crystal	space group	functional	remark	energy of mixing ΔE_mix (reference states: Pb4SSeTe2 and Cd4SSeTe2, both in space group Pmmm) [meV per atom]
Pb3CdSSeTe2	Fmmm	LDA	doubtful: it includes the strain energy of another functional's geometry	7.556